Crystal & Space group & System & Method & Computed smallest direct gap [eV] \\
\hline
In2SeS & Cm & 2D sheet, 2 monolayers & HSE06@PBE & 1.943 \\